DFT results

According to GGA-PBEsol, the neutral Ge_{Si} defect in Hf₂GeSiTe₂ (P4̄m2, no. 115) (24-atom host supercell) has a density of states within about 0.4 eV of the Fermi level of 0.175 states/eV per atom. According to GGA-PBE, a (001) film of TeO2 (about 9 Å thick, with Si for the outermost Te) has an ionization potential of 6.63 eV. At the r²SCAN level, the (010) surface of LaAu (Cmcm) (22.7 Å film) shows a surface energy of 0.78 J/m2. At the rev-vdW-DF2 level, Ge2SeTe (P21/m) shows a lattice constant a of 4.278 Å, a lattice constant b of 4.089 Å, a lattice constant c of 11.80 Å, a density of 5.703 g/cm³, a mean distance to the nearest neighbour of 2.686 Å and a β of the conventional cell of 97.11 °. At the GGA-PBE level, a neutral Li-on-Ge antisite in LiB4Ge (Pmmm) (24-atom cell) shows a mean outward shift of the defect site's first shell of neighbours of -0.018 Å and a largest shift of a host atom of 0.093 Å. At the GGA-PBEsol level, ReSb₄ (P1̄, no. 2) shows a density of states within about 0.2 eV of the Fermi level of 0.359 states/eV per atom. At the GGA-PBE level, a CsCl-type MnV(110) slab (film thickness 8.0 Å) (remark: doubtful) shows a work function of 4.77 eV. At the PBE+D3 level, the Bi_{Se} defect in Zn₂SSe (P4̄m2, no. 115) (doped at 1 in 8, biaxially strained by -0.8% in the (001) plane) (remark: doubtful: it includes the strain energy of another functional's geometry) shows a substitution energy of 3.24 eV.